DFT-HSE06 run on Mg₂ZnAs₂ in P4₂/nmc finished: formation energy from the elements = -0.5 eV/atom
DFT-r2SCAN run on alpha-beryllium sulfate finished: formation energy from the elements = -2.0 eV/atom [measured: formation enthalpy -287 kcal/mol (α, 298 K)]
DFT-r2SCAN run on ThC₃ in C2/m finished: formation energy from the elements = -0.1 eV/atom
DFT-r2SCAN run on Na₇Pd₂As in C2/m finished: formation energy from the elements = -0.2 eV/atom
DFT-PBE run on V₂AlB₂ in P6̄m2 finished: formation energy from the elements = -0.6 eV/atom
DFT-HSE06 run on Hf₇O₁₀F₈ in P2/m finished: formation energy from the elements = -3.7 eV/atom
DFT-r2SCAN run on YbCu4Cd in F-43m finished: formation energy from the elements = -0.2 eV/atom
DFT-HSE06 run on LiBa₂CuH₆ in Fm3̄m finished: formation energy from the elements = -0.5 eV/atom